First-principles data

According to rev-vdW-DF2//r2SCAN+rVV10, the reaction [C4H9S]* + RuCpEt(CO)2 → [C4H9S]Ru(C5H5)Et(CO)* + CO (RuCpEt(CO)2 = dicarbonyl(cyclopentadienyl)(ethyl)ruthenium) at a full inhibitor layer of butanethiol (bound by BuSH → C4H9S* + ½ H2; 5.6 per nm²) on clean (100)-oriented TiN surface (1.78 nm² cell) (remark: not checked against measurements; from a constrained structure, not a true saddle; its electronic state is in doubt; the reference layer relaxed to a lower form) has an activation barrier from the adsorbed state of 5.66 eV.
According to r2SCAN+rVV10, the reaction [C5H7O2]* + Ru(PhEt)(Et-chd) → [C5H7O2]Ru(PhEt)* + Et-chd (Ru(PhEt)(Et-chd) = (1-ethyl-1,4-cyclohexadiene)(ethylbenzene)ruthenium) at a full inhibitor layer of acetylacetone (enol) (bound by Hacac → C5H7O2* + ½ H2; 2.7 per nm²) on bare copper(111) (1.48 nm² cell) (remark: not checked against measurements; from a constrained structure, not a true saddle; the true top may be higher) has a transition-state energy relative to the separated reactants of 1.18 eV and an activation barrier from the adsorbed state of 1.88 eV.
According to transition-state theory on HSE06-D3(BJ)//r2SCAN+rVV10, the reaction O-[C6H11]* + HfCl4 → O-HfCl3* + [C6H11]Cl at a full inhibitor layer of 3-hexyne (bound by hexyne + H* → C6H11*; 2.8 per nm²) on wurtzite CoO(0001) with 5.7 bridging OH per nm² (a model of cobalt's native oxide) (1.40 nm² cell, gas at 10 Pa) (remark: not checked against measurements; from a constrained structure, not a true saddle; with estimated vibrations) has a log k (base 10, k in s⁻¹) for the surface reaction from the adsorbed state at 250 °C of -17.7.
At the r2SCAN+rVV10 level, the reaction MoOF3* + H2 → MoHOF2* + HF on hydroxylated monoclinic ZrO₂(1̄11), with 4.5 bridging OH per nm², carrying the product of O-H* + MoOF₄ → O-MoOF₃* + HF (1.33 nm² cell) shows a length of the Mo-H bond created by the reaction, measured in the product of 1.76 Å.
According to transition-state theory on rev-vdW-DF2//r2SCAN+rVV10, the reaction C4H7O2* + H2O → nPrCOOH + OH* at a full inhibitor layer of butanoic acid (bound by nPrCOOH → C4H7O2* + ½ H2; 6.3 per nm²) on bare Ru(0001) (1.57 nm² cell, gas at 10 Pa) (remark: r2SCAN+rVV10 missed its lab check on layers' densities and losses; includes a rearrangement of the surface; the saddle may be that of another motion) has a lg(r_net / s⁻¹) per site, competing pathways excluded, T = 150 °C of -7.7, a lg(r_net / s⁻¹) per site, competing pathways excluded, T = 250 °C of -4.8, a lg(r_net / s⁻¹) per site, competing pathways excluded, T = 350 °C of -3.1 and a lg(r_net / s⁻¹) per site, competing pathways excluded, T = 450 °C of -2.4.
At the transition-state theory on optB88-vdW//r2SCAN+rVV10 level, HfCl4 adsorbed on a full inhibitor layer of benzenethiol (bound by PhSH → C6H5S* + ½ H2; 2.0 per nm²), less one molecule per cell, on bare W(110) (1.48 nm² cell, gas at 10 Pa) (remark: not checked against measurements; with estimated vibrations) shows a log10 θ_mol,eq (fractional, non-reactive) at 250 °C of 0.0.
At the transition-state theory on r2SCAN+rVV10 level, the reaction N-H* + HfCl4 → N-HfCl3* + HCl at a full inhibitor layer of pinacolborane (bound by HBpin + H* → BC6H12O2* + H2; 1.7 per nm²), less one molecule per cell, on amorphous Si₃N₄ with surface densities of 4.3 NH₂ and 4.3 NH per nm² (1.16 nm² cell, gas at 10 Pa) (remark: not checked against measurements; its edge-sharing tetrahedra may be unusually reactive; one patch of a glass that a learned potential made; the slab has a lower form; with estimated vibrations) shows a lg(r_net / s⁻¹) per site, competing pathways excluded, T = 150 °C of 2.0, a lg(r_net / s⁻¹) per site, competing pathways excluded, T = 250 °C of 4.0 and a lg(r_net / s⁻¹) per site, competing pathways excluded, T = 350 °C of 4.1.
At the r2SCAN+rVV10 level, the reaction C5H13O2Si* + H2O → C5H14O3Si + H* at a full inhibitor layer of trimethoxy(propyl)silane (bound by Si(nPr)(OMe)3 + H* → SiC5H13O2* + CH4O; 2.0 per nm²) on amorphous WO3 with 4.1 OH per nm² (a model of tungsten's native oxide) (1.46 nm² cell) (remark: this method missed its lab check on layers' densities and losses; one patch of a glass that a learned potential made) shows an activation barrier from the adsorbed state of 0.91 eV, a transition-state energy relative to the separated reactants of 0.53 eV, a reaction energy with the products still adsorbed, referenced to the separated reactants of -0.25 eV, a ΔE, separated reactants → separated products of 0.92 eV and an energy of desorption of the volatile product of 1.17 eV.
According to transition-state theory on optB88-vdW//r2SCAN+rVV10, bis(1-dimethylamino-2-propoxo)copper adsorbed on amorphous SiO₂ surface with an OH density of 4.1 nm⁻² (1.45 nm² cell) (remark: not checked against measurements; one patch of a glass that a learned potential made; the slab has a lower form) has an activation energy for molecular desorption from the Arrhenius equation at 250 °C of 2.22 eV, a base-10 logarithm of the rate constant for desorption of the intact molecule in s⁻¹ at 150 °C of -6.4, a base-10 logarithm of the rate constant for desorption of the intact molecule in s⁻¹ at 250 °C of -1.4, a base-10 logarithm of the rate constant for desorption of the intact molecule in s⁻¹ at 350 °C of 2.0 and a base-10 logarithm of the rate constant for desorption of the intact molecule in s⁻¹ at 450 °C of 4.5.
According to r2SCAN+rVV10, H2 adsorbed on amorphous HfO2 with 6.7 OH per nm², carrying the product of O-H* + Mo(NtBu)2(NMe2)2 → O-Mo(NtBu)2(NMe2)* + HNMe2 (2.39 nm² cell) (remark: not checked against measurements; one patch of a glass that a learned potential made; the reference surface relaxed to a lower form) has an energy change on adsorption of the intact molecule (negative if bound) of -0.08 eV.
At the transition-state theory on rev-vdW-DF2//r2SCAN+rVV10 level, the reaction Ru(EtCp)* + H2 → RuH(EtCp)* + H* (with that H on an atom that held the fragment) on AlN(0001), with NH2 on three in four of the top Al atoms and NH3 on the rest, carrying the product of N-H* + Ru(EtCp)(NC4H4) → N-Ru(EtCp)* + pyrrole (1.00 nm² cell, gas at 10 Pa) (remark: not checked against measurements; the polar slab has an unscreened field; the precursor's own reaction is doubtful; the product can fall back, so it assumes a further step that takes 1 s) shows a lg(r_net / s⁻¹) per site, competing pathways excluded, T = 150 °C of -12.6, a lg(r_net / s⁻¹) per site, competing pathways excluded, T = 250 °C of -12.3, a lg(r_net / s⁻¹) per site, competing pathways excluded, T = 350 °C of -12.1 and a lg(r_net / s⁻¹) per site, competing pathways excluded, T = 450 °C of -12.0.
At the rev-vdW-DF2//r2SCAN+rVV10 level, the reaction Ru(EtCp)(dmpd) → C14H19Ru* + H* (by C-H scission; Ru(EtCp)(dmpd) = (2,4-dimethylpentadienyl)(ethylcyclopentadienyl)ruthenium) on bare Co(0001) (0.84 nm² cell) (remark: not checked against measurements) shows a reaction energy from the separated reactants to the adsorbed products, with the surface annealed of -1.77 eV.
At the transition-state theory on optB88-vdW//r2SCAN+rVV10 level, the reaction [C8H18O3P]* + Mo(CO)6 → [C8H18O3P]Mo(CO)5* + CO at a full inhibitor layer of octylphosphonic acid (bound by OctPO3H2 → PC8H18O3* + ½ H2; 5.9 per nm²), less one molecule per cell, on bare molybdenum(110) (1.54 nm² cell, gas at 10 Pa) (remark: not checked against measurements; from a constrained structure, not a true saddle; the final products' energy is unknown; the reference layer relaxed to a lower form; with estimated vibrations) shows a lg(r_net / s⁻¹) per site, competing pathways excluded, T = 150 °C of -66.7, a lg(r_net / s⁻¹) per site, competing pathways excluded, T = 250 °C of -54.6 and a lg(r_net / s⁻¹) per site, competing pathways excluded, T = 350 °C of -46.4.
According to transition-state theory on HSE06-D3(BJ)//r2SCAN+rVV10, bis(ethylcyclopentadienyl)ruthenium adsorbed on a full inhibitor layer of butylphosphonic acid (bound by BuPO3H2 + OH* → PC4H10O3* + H2O; 3.4 per nm²), less one molecule per cell, on Mo native oxide, modeled as a-MoO₃ with 4.1 OH/nm² (1.46 nm² cell, gas at 10 Pa) (remark: not checked against measurements; its electronic state is in doubt; may be too low, as electrons probably enter the slab's coarsely sampled conduction band; one patch of a glass that a learned potential made; the reference layer relaxed to a lower form; with estimated vibrations) has a log10 θ_mol,eq (fractional, non-reactive) at 250 °C of -6.2.
According to HSE06-D3(BJ)//r2SCAN+rVV10, the reaction Si-H* + MoCl5 → Si-MoCl4* + HCl on H/Si₀.₅Ge₀.₅(100)-(2×1) (two H per dimer, one on each atom) (1.22 nm² cell) (remark: not checked against measurements; one random arrangement of the alloy) has a reaction energy with the products still adsorbed, referenced to the separated reactants of -1.11 eV, a ΔE, separated reactants → separated products of -0.81 eV and an energy of desorption of the volatile product of 0.30 eV.
According to optB88-vdW//r2SCAN+rVV10, the reaction Ru(dmbd)(CO)3 → Ru(dmbd)(CO)2* + CO* (Ru(dmbd)(CO)3 = tricarbonyl(2,3-dimethylbutadiene)ruthenium) on uncovered WC(0001) terminated by W (0.88 nm² cell) (remark: not checked against measurements; other bonds change too) has a reaction energy from the separated reactants to the adsorbed products, with the surface annealed of -4.82 eV.
According to transition-state theory on optB88-vdW//r2SCAN+rVV10, H2 adsorbed on amorphous TiO2 with 4.1 OH per nm², carrying the product of O-H* + MoO2Br2 → O-MoO2Br* + HBr (1.46 nm² cell) (remark: not checked against measurements; one patch of a glass that a learned potential made; the precursor's own reaction is doubtful) has an activation energy for molecular desorption from the Arrhenius equation at 250 °C of 0.03 eV, a base-10 logarithm of the rate constant for desorption of the intact molecule in s⁻¹ at 150 °C of 12.2, a base-10 logarithm of the rate constant for desorption of the intact molecule in s⁻¹ at 250 °C of 12.2, a base-10 logarithm of the rate constant for desorption of the intact molecule in s⁻¹ at 350 °C of 12.3 and a base-10 logarithm of the rate constant for desorption of the intact molecule in s⁻¹ at 450 °C of 12.3.
At the r2SCAN+rVV10 level, the reaction O-H* + InMe3 → O-InMe2* + CH4 (InMe3 = trimethylindium) at a full inhibitor layer of aniline (bound by aniline + OH* → C6H6N* + H2O; 4.5 per nm²), less one molecule per cell, on amorphous Al2O3 with 7.2 OH per nm² (1.11 nm² cell) (remark: not checked against measurements; one patch of a glass that a learned potential made; the slab has a lower form) shows a transition-state energy relative to the separated reactants of 0.14 eV, an activation barrier from the adsorbed state of 1.35 eV, a ΔETS, inhibited minus uninhibited surface, each at its best site of 1.09 eV, a reaction energy with the products still adsorbed, referenced to the separated reactants of -1.36 eV and a ΔE, separated reactants → separated products of -1.65 eV.